Simulation summary

When CuHfInS3 (Cmcm) is calculated with DFT (r2SCAN), the bulk over shear modulus is 1.71, the longitudinal sound speed is 3.59 km/s, the transverse sound speed is 2.06 km/s, the mean sound speed is 2.29 km/s, the Debye temperature is 247 K and the minimum lattice thermal conductivity is 0.56 W/(m K).

When CuInRuSc (Pmmm) is calculated with DFT (r2SCAN), the mean Bader charge (Sc) is 1.53 e, the mean Bader charge (Ru) is -1.11 e, the mean Bader charge (Cu) is -0.57 e and the mean Bader charge (In) is 0.15 e.

We ran DFT (r2SCAN) on Y2NbIr4Si3 (P-4m2) and found that its interband ε2 (0.5 eV) is 41, its interband ε2 (0.75 eV) is 27, its interband ε2 (1 eV) is 24, its interband ε2 (1.25 eV) is 19, its interband ε2 (1.5 eV) is 19 and its interband ε2 (2 eV) is 15.

When BaCl6KSc (P-31c) is calculated with r2SCAN+rVV10, the energy above hull is 57 meV/atom, the cohesive energy is 4.29 eV/atom and the density is 2.59 g/cm³.

We ran r2SCAN+rVV10 on Ca2AcUS6 (R3) and found that its net moment is 0.00 μB/atom.

We ran DFT (r2SCAN) on Pt2ScY (Amm2) and found that its permittivity at 633 nm (ε1) is 5.6 and its permittivity at 633 nm (ε2) is 17.

We ran DFT (r2SCAN) on TbGa3 (Pm-3m) (remark: metallic, and in good metals electrons carry most of the heat) and found that its bulk over shear modulus is 1.74, its longitudinal sound speed is 4.05 km/s, its transverse sound speed is 2.31 km/s, its mean sound speed is 2.57 km/s, its Debye temperature is 286 K and its minimum lattice thermal conductivity is 0.67 W/(m K).

When AsCs2Cu (Cmcm) is calculated with r2SCAN+rVV10, the quadrupole coupling size (Cu) is 50.9 MHz, the highest NQR line (Cu) is 25.6 MHz, the field gradient Vzz (As) is 1.28 ×10²¹ V/m², the field gradient's asymmetry (As) is 0.83, the quadrupole coupling size (As) is 9.62 MHz and the highest NQR line (As) is 5.33 MHz.

We ran r2SCAN with spin–orbit coupling on Na3O8Sc3Sn (R-3m) and found that its valence spin splitting is 0.00 meV, its valence spin splitting coefficient α is 0.00 eV Å, its conduction spin splitting is 0.00 meV and its conduction spin splitting coefficient α is 0.00 eV Å.

When AuPdSrZn (R3m) is calculated with DFT (r2SCAN), the mean Bader charge (Sr) is 1.42 e, the mean Bader charge (Pd) is -0.76 e, the mean Bader charge (Au) is -0.94 e and the mean Bader charge (Zn) is 0.29 e.

We ran DFT (r2SCAN) on AcO6RhSn (P-31c) and found that its electrons per atom (filled shells, Sn 5s) is 0.6, its band centre from the Fermi level (filled shells, Sn 5s) is -6.62 eV, its electrons per atom (filled shells, Sn 5p) is 0.8, its band centre from the Fermi level (filled shells, Sn 5p) is -4.46 eV, its electrons per atom (filled shells, O 2p) is 4.8 and its band centre from the Fermi level (filled shells, O 2p) is -3.05 eV.

When NaO6Sr2W (P21/c) is calculated with DFT (r2SCAN), the net moment is 0.10 μB/atom.

When Co6Ga2Hf3 (Im-3m) is calculated with DFT (r2SCAN), the energy of formation is -0.32 eV/atom.

We ran r2SCAN+U on CrFeLi4O6 (P1) and found that its electron mass (at 14° from [110]) is 5.5 m_e, its electron mass (at 20° from [1−11]) is 10 m_e and its electron mass (at 14° from [1−1−1]) is 22 m_e.

When B2Rh5Sc2Sn (P4/mbm) is calculated with DFT (r2SCAN), the permittivity at 633 nm (ε1) is 6.0 and the permittivity at 633 nm (ε2) is 20.

We ran DFT (r2SCAN) on CaCuSn2 (P21/m) and found that its absorption of a small sphere in water (400 to 700 nm) is 15 μm²/μm³ and its absorption of a small sphere in water (700 to 1350 nm) is 6.4 μm²/μm³.

When Ba3S8Ta2 (R-3m) is calculated with r2SCAN+rVV10, the electron mass (in the ab plane) is 1.2 m_e and the electron mass (along c) is 1.1 m_e.

When F7Na3U (Cm) is calculated with r2SCAN+U, the other spins edge below the valence band top is 3.49 eV and the other spins edge above the conduction band bottom is 0.90 eV.

When BBi2Hf6 (P-62m) is calculated with DFT (r2SCAN), the reflectance (450 nm) is 47 %, the reflectance (550 nm) is 54 %, the reflectance (633 nm) is 53 % and the reflectance (650 nm) is 53 %.

When C5Ti8 (R-3m) is calculated with DFT (r2SCAN), the mean Bader basin volume (Ti) is 11.6 Å³ and the mean Bader basin volume (C) is 13.6 Å³.

When Al4LaRuSi2 (P4/mmm) is calculated with DFT (r2SCAN), the interband ε2 (3 eV) is 17 and the interband ε2 (5 eV) is 9.4.

When ordered Hf0.5Zr0.5Cu3 (R-3) is calculated with DFT (r2SCAN), the energy of formation is -0.10 eV/atom.

When BCuNi2 (C2/m) is calculated with DFT (r2SCAN), the colour CIELAB (L*) is 82, the colour CIELAB (a*) is 0.00, the colour CIELAB (b*) is 9 and the colour CIELAB (C*) is 9.

We ran DFT (r2SCAN) on AsKRh2Sb (I4mm) and found that its plasma frequency is 3.22 eV, its rms Fermi velocity is 5.59 ×10⁵ m/s, its resistivity times mean free path is 27.3 ×10⁻¹⁶ Ω m², its lowest plasma frequency is 1.35 eV, its highest plasma frequency is 3.82 eV and its resistivity times mean free path along best axis is 19.3 ×10⁻¹⁶ Ω m².

We ran r2SCAN+rVV10 on Cl6GeScTl (P312) and found that its electron mass (in the ab plane) is 15 m_e and its electron mass (along c) is 5.3 m_e.

When the 193Ir Mössbauer parameters of CaGa4Ir2Ru (R-3m) is calculated with DFT (r2SCAN), the isomer shift against Ir metal (Ir) is -0.32 mm/s.

We ran DFT (r2SCAN) on AuIn3La (I4mm) and found that its absorption of a small sphere in water (400 to 700 nm) is 12 μm²/μm³ and its absorption of a small sphere in water (700 to 1350 nm) is 4.2 μm²/μm³.

When BaSrCa2Au4 (R-3m) is calculated with DFT (r2SCAN), the mean Bader basin volume (Ba) is 29.2 Å³, the mean Bader basin volume (Sr) is 19.9 Å³, the mean Bader basin volume (Ca) is 15.2 Å³ and the mean Bader basin volume (Au) is 36.8 Å³.

When CrO6RuTl (P312) is calculated with DFT (r2SCAN), the calculated band gap is 0.35 eV.

We ran DFT (r2SCAN) on Ba8RhIn2 (C2/m) and found that its states at the Fermi level per eV per atom of its element (Ba 5d) is 0.62, its states at the Fermi level per eV per atom of its element (Rh 4d) is 0.18, its states at the Fermi level per eV per atom of its element (In 5s) is 0.011 and its states at the Fermi level per eV per atom of its element (In 5p) is 0.56.

When CaO5Sn2 (Cmcm) is calculated with DFT (r2SCAN), the mean Bader basin volume (Ca) is 11.9 Å³, the mean Bader basin volume (Sn) is 10.9 Å³ and the mean Bader basin volume (O) is 15.9 Å³.

When Sc4Ir3Pt (R-3m) is calculated with DFT (r2SCAN), the nearest neighbours (Sc–Ir) is 2.77 Å and the nearest neighbours (Sc–Pt) is 2.81 Å.